DFT results

DFT-r2SCAN run on KRb3Br3ClF4 (space group Amm2) finished: density = 3.487 g/cm³, mean distance to the nearest neighbour = 2.503 Å, lattice constant a = 5.617 Å, lattice constant b = 5.643 Å, lattice constant c = 19.43 Å, mean distance from Cl to its nearest neighbour = 2.232 Å
DFT-r2SCAN run on tetragonal LuNi2Sb2Y (space group P-4m2, tetragonal), 1 + 1 superlattice finished: density = 8.384 g/cm³, mean distance to the nearest neighbour = 2.713 Å, lattice constant a = 4.440 Å, lattice constant c = 6.278 Å, mean distance from Y to its 4 nearest neighbours = 2.736 Å, mean distance from Lu to its 4 nearest neighbours = 2.702 Å
DFT-r2SCAN run on Pt3Pd (space group Cmmm) finished: density = 18.94 g/cm³, mean distance to the nearest neighbour = 2.767 Å, lattice constant a = 5.581 Å, lattice constant b = 7.855 Å, lattice constant c = 2.767 Å, mean distance from the Pd site to its 12 nearest neighbours = 2.778 Å
DFT-r2SCAN run on ScIn5N6 (space group P-4m2) finished: density = 6.292 g/cm³, mean distance to the nearest neighbour = 2.152 Å, lattice constant a = 3.532 Å, lattice constant c = 14.88 Å, mean distance from the In site to its 4 nearest neighbours = 2.168 Å
DFT-PBEsol run on Sc2O2S (space group C2/c) finished: density = 3.754 g/cm³, mean distance to the nearest neighbour = 2.182 Å, lattice constant a = 8.688 Å, lattice constant b = 6.828 Å, lattice constant c = 6.155 Å, β of the conventional cell = 131.8 °
DFT-r2SCAN run on Mg6PtAg (space group I4/mmm) finished: density = 4.853 g/cm³, mean distance to the nearest neighbour = 2.844 Å, lattice constant a = 4.720 Å, lattice constant c = 13.79 Å, mean distance from the Pt site to its 8 nearest neighbours = 2.783 Å
DFT-PBEsol run on tetragonal Co2InZn (space group P4/mmm, tetragonal) finished: density = 9.553 g/cm³, mean distance to the nearest neighbour = 2.563 Å, lattice constant a = 4.146 Å, lattice constant c = 3.013 Å, mean distance from the Co site to its 12 nearest neighbours = 2.686 Å
DFT-r2SCAN run on tetragonal As2Sc3Zr (space group P-4m2, tetragonal) finished: density = 5.195 g/cm³, mean distance to the nearest neighbour = 2.783 Å, lattice constant a = 4.012 Å, lattice constant c = 7.466 Å, mean distance from the As site to its 9 nearest neighbours = 2.873 Å
r2SCAN+D3(BJ) run on Bi4S3 (space group R-3m) finished: density = 7.726 g/cm³, mean distance to the nearest neighbour = 2.853 Å, lattice constant a = 4.162 Å, lattice constant c = 80.12 Å, mean distance from the S site to its first shell of neighbours = 2.873 Å; vs lab value: Bi4S3 (ikunolite, R-3m): density = 7.97 g/cm³
r2SCAN+rVV10 run on monoclinic S4WZn (space group P2/c, monoclinic) finished: density = 5.080 g/cm³, mean distance to the nearest neighbour = 2.278 Å, lattice constant a = 5.590 Å, lattice constant b = 7.727 Å, lattice constant c = 5.747 Å, β of the conventional cell = 96.22 °
DFT-r2SCAN run on orthorhombic InNi4Sc (space group Cmmm, orthorhombic) finished: density = 7.655 g/cm³, mean distance to the nearest neighbour = 2.474 Å, lattice constant a = 4.812 Å, lattice constant b = 8.759 Å, lattice constant c = 4.061 Å, mean distance from the In site to its 8 nearest neighbours = 2.565 Å
DFT-r2SCAN run on HfTi2Pt4P4 (space group I-42m) finished: density = 9.819 g/cm³, mean distance to the nearest neighbour = 2.489 Å, lattice constant a = 5.895 Å, lattice constant c = 11.47 Å, mean distance from the P site to its first shell of neighbours = 2.657 Å